First-principles data

Compound & Space group & System & Functional & Remark & a_iso(¹¹B) [MHz] & Axial part b of the boron-11 hyperfine tensor (where A∥ = a + 2b) [MHz] \\
\hline
BN & F4̄3m & C substituting for N paired with C substituting for N (C_{N}–C_{N}), charge +1, spin 1/2, about C2v symmetry, nucleus: B with 2 N at 1.51 Å and 2 C at 1.59 Å, 1.59 Å from the atom with the most spin & HSE06 & in a test radical the isotropic part was over 25% off the all-electron value & -7.81 & -2.07 \\